{"formula": "potassium strontium tin sulfide (K2SrSnS4)", "sg": "I-42m", "case": "-4.5% biaxial strain in the (001) plane", "xc": "PBEsol", "static dielectric constant": 9.8}
{"formula": "magnesium indium telluride (MgIn2Te4)", "sg": "I4/m", "xc": "PBEsol", "remark": "doubtful", "static dielectric constant": 14.4}